{"compound": "Cd3HgSe2Te2", "space_group": "No. 38", "system": "point defect As_{Te}, 1 in 8", "method": "DFT (r2SCAN)", "substitution energy [eV]": 1.46}
{"compound": "ScTa2Al4", "space_group": "No. 139", "system": "point defect Ti_{Ta}, 1 in 8", "method": "PET-OMAD-S (machine-learned potential)", "substitution energy [eV]": -0.36}
{"compound": "Sn4Ge4SSe7", "space_group": "No. 6", "system": "point defect Br_{Se} (site 5 of 5), 1 in 14", "method": "r2SCAN+rVV10", "substitution energy [eV]": 0.55}
{"compound": "SnSb2Te4", "space_group": "No. 166", "system": "point defect Al_{Sn}, 1 in 4", "method": "r2SCAN+rVV10", "substitution energy [eV]": 0.32}